First-principles data

Compound & Symmetry & Functional & E − E(P6/mmm ordering) [meV per atom] \\
\hline
hexagonal LaIr$_3$GeSi & P$\bar{6}$m2 & PET-OMat-S (machine-learned potential) & 14.05 \\